Simulation summary

Task: estimate the r²SCAN-D4//ωB97X-D3(BJ) result for the gas-phase DI process e⁻ + Si(CF3)F2 → 2e⁻ + SiF2⁺ + CF3 (remark: not checked against measurements).
Answer: thermochemical threshold at 0 K 12.01 eV

Q: What does rev-vdW-DF2 give for the band of the Si-N stretch of NH2 bonded to Si (mixed with the motion of the slab's own bonds; one mode per cell) at the reacting site after the step N-H* + Hf(NMe2)4 → N-Hf(NMe2)3* + HNMe2 on β-Si3N4(0001) with 6.0 NH2 and 6.0 NH per nm² (1.5 nm² cell) (remark: such values missed their lab check in r2SCAN+rVV10; the product may have lower forms)?
A: The harmonic vibrational wavenumber ν̃ is 836 cm^-1.

Task: estimate the r²SCAN with HSE06 band edges result for P_i in AlN (remark: a lower state may be missing; an unsure finite-size correction; the host's gap may be too narrow).
Answer: (+5/+3) CTL above the VBM 1.23 eV, (+5/+3) CTL below the CBM 4.37 eV, (+3/+1) CTL above the VBM 2.09 eV and (+3/+1) CTL below the CBM 3.51 eV

Q: What does harmonic transition-state theory on rev-vdW-DF2 give for Mo(CH2CHCH2)* + H* → Mo* + CH3CHCH2* on Mo(111) (remark: this method missed its lab check on barriers; the saddle is only one stage's, and another may be higher; DFT didn't follow the whole path; the saddle is mainly another motion than the bond's breaking)?
A: The base-10 logarithm of the per-site forward rate constant in s⁻¹ at 200 °C and unit coverages is -0.6, the base-10 logarithm of the per-site forward rate constant in s⁻¹ at 300 °C and unit coverages is 2.0, the base-10 logarithm of the per-site forward rate constant in s⁻¹ at 400 °C and unit coverages is 3.8 and the 300 °C reverse rate constant per site at unit coverages, log10(k/s⁻¹) is 7.6.

Q: What does B2GP-PLYP-D3(BJ)//ωB97X-D3(BJ) give for gaseous Mo(MeCp)(NO) (name: (methylcyclopentadienyl)(nitrosyl)molybdenum) (remark: a ground state's spin is unsure; spin-contaminated)?
A: The E(singlet) − E(triplet) is -0.90 eV and the electronic energy of the quintet relative to the triplet is 0.25 eV.

Q: What does HSE06 on r²SCAN+rVV10 geometries give for rock-salt GaN doped with 58.3 at.% Sc (cation basis) (σ = 0, single SQS configuration, Sc28Ga20N48) (remark: this method missed its lab check)?
A: The computed band-gap energy (counting any defect levels) is 2.21 eV.

Task: estimate the r²SCAN result for an O atom (bonded to 3 In and 1 Zn; 3.65 Å from the defect) at an O vacancy holding one H (charge +1; as H on metal; the missing O was bonded to 1 In, 1 Ga and 1 Zn; nearest metals Ga at 1.7 Å, Zn at 1.9 Å, In at 2.9 Å, Zn at 3.5 Å and Ga at 3.5 Å) in amorphous oxide with a metal composition of In:Ga:Zn = 1:2:1 (remark: such values missed their lab check; a learned potential made the glass; includes a lasting rearrangement of the glass).
Answer: nuclear quadrupole coupling constant C_Q of ¹⁷O -2.76 MHz and EFG asymmetry parameter η 0.25

Q: What does rev-vdW-DF2//r²SCAN+rVV10 give for the reaction H(surface) + 1/2 I2(g) → I(surface) + 1/2 H2(g) on partially I-substituted Si(111):H (one H per top Si atom, 7.8 H nm⁻² exchanged for I) (surface unit cell of 1.15 nm²) (remark: r2SCAN+rVV10 missed its lab check on metals)?
A: The average reaction energy from zero to this coverage is -0.68 eV.

Q: What does HSE06 on r²SCAN geometries give for an In atom (neighbours O at 2.07, 2.08, 2.14, 2.27 and 2.29 Å; nearest metal Ga at 3.00 Å; 5.42 Å from the defect) at an O vacancy (charge +1; the missing O was bonded to 2 In, 1 Ga and 1 Zn; nearest metals Ga at 1.8 Å, Zn at 1.9 Å, In at 2.7 Å, In at 2.8 Å and Zn at 3.3 Å) in amorphous oxide with a metal composition of In:Ga:Zn = 2:1:2 (remark: not checked against measurements; a learned potential made the glass; this method's Ga and In couplings were 30 to 70% too small in two measured radicals; the isotropic part lacks core polarization; this form is never the stable one in HSE06)?
A: The a_iso(¹¹⁵In) is 32.9 MHz, the smallest-magnitude eigenvalue of the In-115 hyperfine matrix is 32.2 MHz, the intermediate-magnitude principal value of the ¹¹⁵In hyperfine tensor is 32.7 MHz and the strongest principal hyperfine coupling to the indium-115 nucleus is 33.8 MHz.

Q: What does transition-state theory on ωB97M-V//r²SCAN+rVV10 give for the reaction aniline → NHPh* + H* (by N-H scission, opening one of the surface's Si-O bonds) on Cl-covered α-cristobalite SiO2(101) (Cl coverage 4.9 nm⁻²) (10 Pa gas pressure, 1.63 nm² cell) (remark: r2SCAN+rVV10 missed its lab check on sticking probabilities; with estimated vibrations)?
A: The base-10 logarithm of the unimolecular rate constant from the adsorbed state in s⁻¹ at 250 °C is -6.0.

Q: What does r²SCAN+rVV10 give for a 5-layer stack of WS2 in AbA CaC BcB CaC AcA stacking (stacking order: bottom → top, anions: uppercase)?
A: The vertical distance between the adjacent surface atomic planes of layers 1 and 2, counted from the bottom is 3.128 Å, the vertical distance between the adjacent surface atomic planes of layers 2 and 3, counted from the bottom is 3.119 Å, the vertical distance between the adjacent surface atomic planes of layers 3 and 4, counted from the bottom is 3.119 Å and the vertical distance between the adjacent surface atomic planes of layers 4 and 5, counted from the bottom is 3.136 Å.

Q: What does RPBE//rev-vdW-DF2 give for the reaction Ir(Me-amd)(CO)2* + H* → Ir(CO)2* + HMe-amd* on Al/Ir-terminated IrAl(110) (HMe-amd: N,N'-dimethylacetamidine, Me-amd: N,N'-dimethylacetamidinate) (remark: this method puts whole depositions too far uphill)?
A: The reaction energy with each species adsorbed separately is 0.03 eV.